First-principles data

According to r²SCAN, an O vacancy with added H and F near the interface of SiO2 on the polar faces of 4H-SiC (0.9 Å into a-SiO2 from interface 1 (a-SiO2 on Si-face (0001) 4H-SiC)) (remark: one site in one model; its depth differs with its charge; this method missed its lab check) has a bond length Si-H (q = 0) of 1.449 Å, an ω_e of the Si-H stretch, charge state 0 of 2406 cm^-1, an anharmonic ν(Si-H), q = 0 of 2345 cm^-1, a harmonic Si–²H stretching frequency, charge state 0 of 1731 cm^-1 and an anharmonic Si-D LVM wavenumber, q = 0 of 1699 cm^-1.